## SSeW (Imm2)
GFN1-xTB (tight binding) results
remark: doubtful: it relaxed to a cell whose proportions differ from the given one's by over 8%
energy relative to the C2/m ordering with 65% unlike pairs: 0.211 meV atom⁻¹